DFT results

According to LAK on r2SCAN geometries, an In atom (bonded to 5 O; 2.80 Å from the defect) at an O vacancy (charge +2; the missing O was bonded to 3 In and 1 Ga; nearest metals In at 2.0 Å, In at 2.2 Å, Ga at 2.4 Å, In at 2.8 Å and Zn at 3.6 Å) in low-density a-InGaZnO4 model with ρ = 4.75 g·cm⁻³ (remark: such values missed their lab check, which had only other elements; a learned potential made the glass; includes a lasting rearrangement of the glass) has a quadrupole coupling C_Q of ¹¹⁵In of 153 MHz.
At the LAK on r2SCAN geometries level, an In atom (bonded to 6 O; 3.49 Å from the defect) at an O vacancy (charge 0; the missing O was bonded to 1 In, 1 Ga and 2 Zn; nearest metals Ga at 1.7 Å, Zn at 2.0 Å, In at 2.4 Å, Zn at 2.5 Å and Ga at 3.2 Å) in amorphous oxide with a metal composition of In:Ga:Zn = 3:2:1 (remark: such values missed their lab check, which had only other elements; a learned potential made the glass) shows a quadrupole coupling C_Q of ¹¹⁵In of 98 MHz.
According to HSE06 on r2SCAN geometries, an In atom (bonded to 5 O at 2.06 to 2.21 Å) in amorphous In-Zn mixed oxide with a molar In-to-Zn ratio of 2:1 (pristine structure from quench run 3) (remark: such values missed their lab check, which had only other elements; a learned potential made the glass; the sign means little, as η is near 1) has a quadrupole coupling C_Q of ¹¹⁵In of 110 MHz.
According to HSE06 on r2SCAN geometries, an In atom (neighbours O at 2.09, 2.14, 2.14, 2.19, 2.30 and 2.49 Å; nearest metal Ga at 3.25 Å; 2.03 Å from the defect) at an O vacancy (charge +2; the missing O was bonded to 2 In and 1 Ga; nearest metals In at 2.0 Å, In at 2.1 Å, Ga at 2.4 Å, In at 2.9 Å and Ga at 3.4 Å) in amorphous In-Ga oxide (In:Ga = 2:1) (remark: such values missed their lab check, which had only other elements; a learned potential made the glass; includes a lasting rearrangement of the glass) has a quadrupole coupling C_Q of ¹¹⁵In of -249 MHz and a field-gradient asymmetry η of 0.71.
At the HSE06 on r2SCAN geometries level, an In atom (bonded to 5 O; 3.48 Å from the defect) at interstitial H (charge +1; as a hydroxyl; nearest metals In at 2.7 Å, In at 2.7 Å, In at 2.8 Å, Ga at 3.1 Å and In at 3.5 Å) in amorphous In-Ga mixed oxide with a molar In-to-Ga ratio of 3:1 (remark: such values missed their lab check, which had only other elements; a learned potential made the glass) shows a quadrupole coupling C_Q of ¹¹⁵In of -182 MHz.
At the DFT-r2SCAN level, an In atom (bonded to 7 O; to 6 O without the defect; 2.66 Å from the defect) at interstitial H (charge +1; as a hydroxyl; nearest metals In at 2.4 Å, In at 2.7 Å, In at 2.7 Å, In at 2.8 Å and In at 2.8 Å) in amorphous-phase In2O3 (remark: such values missed their lab check, which had only other elements; a learned potential made the glass) shows a quadrupole coupling C_Q of ¹¹⁵In of 233 MHz and a field-gradient asymmetry η of 0.07.
At the DFT-r2SCAN level, an In atom (bonded to 5 O; 3.47 Å from the defect) at interstitial H (charge -1; as H on metal; nearest metals Ga at 1.8 Å, In at 1.9 Å, Zn at 3.0 Å, In at 3.4 Å and In at 3.4 Å) in amorphous In-Ga-Zn oxide (In:Ga:Zn = 3:1:1) (remark: such values missed their lab check, which had only other elements; a learned potential made the glass; usually not the lowest form at this charge) shows a quadrupole coupling C_Q of ¹¹⁵In of 198 MHz and a field-gradient asymmetry η of 0.66.
At the LAK on r2SCAN geometries level, an In atom (bonded to 5 O; 3.90 Å from the defect) at an O vacancy holding one H (charge +1; as H on metal; the missing O was bonded to 2 In and 2 Zn; nearest metals Zn at 1.9 Å, In at 2.2 Å, In at 2.3 Å, Zn at 2.7 Å and In at 3.8 Å) in amorphous In-Zn oxide (In:Zn = 5:1) (remark: such values missed their lab check, which had only other elements; a learned potential made the glass) shows a quadrupole coupling C_Q of ¹¹⁵In of 246 MHz.
According to HSE06 on r2SCAN geometries, an In atom (neighbours O at 2.08, 2.10 and 2.11 Å; H at 1.77 and 2.19 Å; nearest metal Ga at 3.19 Å; 1.77 Å from the defect) at an O vacancy holding two H (charge 0; as two H on metals; the missing O was bonded to 1 In and 2 Ga; nearest metals In at 1.9 Å, Ga at 2.0 Å, Ga at 2.5 Å, Ga at 3.2 Å and Ga at 3.6 Å) in amorphous oxide with a metal composition of In:Ga:Zn = 2:3:1 (remark: such values missed their lab check, which had only other elements; a learned potential made the glass; includes a lasting rearrangement of the glass) has a quadrupole coupling C_Q of ¹¹⁵In of -271 MHz and a field-gradient asymmetry η of 0.33.
According to HSE06 on r2SCAN geometries, an In atom (bonded to 5 O; to 6 O without the defect; 2.65 Å from the defect) at an O vacancy (charge 0; the missing O was bonded to 1 In, 1 Ga and 2 Zn; nearest metals Ga at 1.4 Å, Zn at 1.6 Å, Zn at 1.7 Å, In at 2.7 Å and Zn at 3.3 Å) in amorphous oxide with a metal composition of In:Ga:Zn = 5:1:6 (remark: such values missed their lab check, which had only other elements; a learned potential made the glass) has a quadrupole coupling C_Q of ¹¹⁵In of 191 MHz.
At the DFT-r2SCAN level, an In atom (bonded to 5 O; 3.62 Å from the defect) at an O vacancy (charge +2; the missing O was bonded to 2 Ga and 2 Zn; nearest metals Ga at 2.1 Å, Zn at 2.2 Å, Zn at 2.5 Å, Ga at 2.6 Å and Ga at 3.4 Å) in amorphous oxide with a metal composition of In:Ga:Zn = 1:2:1 (remark: such values missed their lab check, which had only other elements; a learned potential made the glass) shows a quadrupole coupling C_Q of ¹¹⁵In of 328 MHz and a field-gradient asymmetry η of 0.81.